Formula & Symmetry & Case & Theory & Remark & Energy relative to the unstrained cell [meV/atom] & Uniaxial stress, positive in tension [GPa] \\
\hline
intermetallic AuAl & P2_1/m & uniaxial strain ∥ [001]: +1% & PET-OMAD-S (machine-learned potential) & doubtful: it relaxed to a cell whose proportions differ from the given one's by over 8% & 0.213 & 0.383 \\